First-principles data

At the r2SCAN level, a substitutional Cl impurity at the O site (2-fold site) in sanmartinite (ZnWO4) (1 of 16 replaced) shows a ΔE_sub of 3.36 eV. At the PBE level, the (100) surface of Hf2Ni2Al (P4/mbm) (3.5 Å film) shows an average nearest-neighbour interatomic distance of 2.506 Å, a film thickness (nucleus to nucleus) of 1.887 Å and a shortest interatomic contact of 2.478 Å. According to PBE, the (100) facet of In2AlNSb2 (I-4m2) (film thickness 4.1 Å) has a workfunction of 4.15 eV. According to PBE, a substitutional Pt impurity at the Ni site (6-fold site) in AuBe5-type HfNi5 (1 of 20 replaced) has a net magnetic moment of the simulation cell (spin only) of 1.759 μ_B and a maximum local spin moment of 0.210 μ_B. According to PBEsol, TaNbO5 (P2/m) has a unit cell dimension a of 5.682 Å, a cell length b of 3.558 Å and a unit cell dimension c of 11.98 Å. At the LDA level, the (110) facet of Li3Cd (Fm-3m) (film thickness 13.9 Å) shows a workfunction of 2.93 eV. According to PBE, the (11-20) facet of FeCoSi4 (R-3m) (film thickness 5.6 Å) (remark: doubtful) has a workfunction of 4.62 eV. According to PBE, a (111) surface slab of LaBi3 (thickness ≈ 9 Å, In substituted for the outermost Bi) (remark: doubtful) has a density of states within about 0.2 eV of the Fermi energy of 0.696 states/eV per atom.